## the reaction Pt(CH3)3(Cp)* → Pt(CH3)2(Cp)* + CH3* on Si-terminated PtSi(011) (axes b < a < c) precovered with 15.8 Si per nm², 1.58 nm² cell
rev-vdW-DF2 results
remark: the surface itself rearranges; the search may have missed a lower arrangement of the layer
length of the breaking Pt-C bond in the transition state: 2.35 Å
modulus of the imaginary harmonic frequency of the transition structure on a rigid slab: 340 1/cm
net Bader charge on the adsorbate in the activated complex: -0.09 e
ΔZPE‡ (forward): -0.06 eV